At the r2SCAN meta-GGA level, AlWGe (P3₂12, #153) shows an occupation n_4p per Ge atom of 2.8 and a barycentre of the filled part of the Ge 4p band referenced to the Fermi energy of -4.30 eV. According to r2SCAN meta-GGA, NiCo₈Fe₂ (C2/m, #12) has an occupation n_3d per Fe atom of 6.7, a barycentre of the filled part of the Fe 3d band referenced to the Fermi energy of -2.97 eV, an occupation n_3d per Co atom of 7.8, a barycentre of the filled part of the Co 3d band referenced to the Fermi energy of -2.88 eV, an occupation n_3d per Ni atom of 8.8 and a barycentre of the filled part of the Ni 3d band referenced to the Fermi energy of -2.50 eV. According to r²SCAN+rVV10, TlYGeCl6 (P312) has an occupation n_4p per Ge atom of 1.5, an occupation n_3p per Cl atom of 5.4 and a centroid of the occupied Cl 3p PDOS (E_VBM = 0) of -2.49 eV. According to r2SCAN meta-GGA, CrAg₂F₈ (P1̄, #2) has an occupation n_4d per Ag atom of 9.4, a centroid of the occupied Ag 4d PDOS (E_VBM = 0) of -2.43 eV, an occupation n_3d per Cr atom of 3.7, a centroid of the occupied Cr 3d PDOS (E_VBM = 0) of -3.69 eV, an occupation n_2p per F atom of 5.5 and a centroid of the occupied F 2p PDOS (E_VBM = 0) of -3.59 eV. According to r2SCAN meta-GGA, Zn₂PtY₂ (C2/m, #12) has an occupation n_4d per Y atom of 2.3, a barycentre of the filled part of the Y 4d band referenced to the Fermi energy of -2.15 eV, an occupation n_5d per Pt atom of 9.1, a barycentre of the filled part of the Pt 5d band referenced to the Fermi energy of -3.65 eV, an occupation n_3d per Zn atom of 9.9 and a barycentre of the filled part of the Zn 3d band referenced to the Fermi energy of -7.38 eV. At the r2SCAN meta-GGA level, NaGdSe₂O₈ (P1̄, #2) shows an occupation n_5d per Gd atom of 1.1, a centroid of the occupied Gd 5d PDOS (E_VBM = 0) of -3.24 eV, an occupation n_4f per Gd atom of 7.1, a centroid of the occupied Gd 4f PDOS (E_VBM = 0) of -2.57 eV, an occupation n_4p per Se atom of 1.4 and a centroid of the occupied Se 4p PDOS (E_VBM = 0) of -5.33 eV. At the r2SCAN meta-GGA level, CuAu2 (I4/mmm) shows an occupation n_3d per Cu atom of 9.8, a barycentre of the filled part of the Cu 3d band referenced to the Fermi energy of -2.48 eV, an occupation n_5d per Au atom of 9.8 and a barycentre of the filled part of the Au 5d band referenced to the Fermi energy of -4.60 eV. At the r²SCAN+rVV10 level, AsPoBr (P3m1) shows an occupation n_4s per As atom of 1.9, a centroid of the occupied As 4s PDOS (E_VBM = 0) of -10.47 eV, an occupation n_4p per As atom of 2.9, an occupation n_6p per Po atom of 3.7, a centroid of the occupied Po 6p PDOS (E_VBM = 0) of -3.15 eV and an occupation n_4p per Br atom of 5.4.